Simulation summary

Crystal  Symmetry  Case  Method  Result
As₅N₂S₈Br₅  P1, triclinic  -  r2SCAN+D4  volume 27.9 Å³/atom
Mo₂Ba₃O₅I₂  I4/mmm, tetragonal  -  r²SCAN  maximum local magnetic moment 1.31 μB; magnetisation μ_0M 0.00 T; energy advantage of parallel spin alignment over the best alternative arrangement -356 meV per magnetic atom
potassium bromate (KBrO₃)  R3m, rhombohedral  -  r²SCAN  calculated energy band gap 5.18 eV
Mn₁₂F₂₃  P1, triclinic  -  r2SCAN+U+rVV10  bipolar splitting 0.00 eV
BiAgSeCl₂  Cmcm, orthorhombic  -  r2SCAN with spin-orbit coupling  r²SCAN band gap including spin–orbit coupling 0.99 eV
OsSnSe  Pmn2₁, orthorhombic  ISPIN = 1  r²SCAN  bulk modulus 137 GPa
YZnSi  I-4m2  no spin  r²SCAN  formation energy from the elements -0.69 eV atom⁻¹
Pt₂GdSrAs₂  P-3m1, trigonal  -  r²SCAN  volume 22.2 Å³/atom
potassium ferrite (KFeO₂)  Pna2₁, orthorhombic  transition: Néel  r2SCAN+U+rVV10 fit to orders, mean field  T_N^MF (total-energy mapping) 1269 K
MnTlCs₂F₆  Fm-3m, cubic  -  PBE  total magnetic moment per atom 0.40 μ_B/atom
Th2AsON  P3m1  -  r²SCAN  total magnetic moment per atom 0.00 μ_B/atom
PdMnBaAs₂  P4/mmm, tetragonal  -  r²SCAN  formation energy from the elements -0.89 eV atom⁻¹
AuAgY₂  Fm-3m, cubic  -  r²SCAN  formation energy from the elements -0.63 eV atom⁻¹
Li2ZrGe2O7  P-1  -  r²SCAN  volume 12.3 Å³/atom
GaNiGd  P-62m, hexagonal  -  r²SCAN  bulk modulus 98 GPa
AuKTe₂  C2/m, monoclinic  -  rev-vdW-DF2  volume 34.1 Å³/atom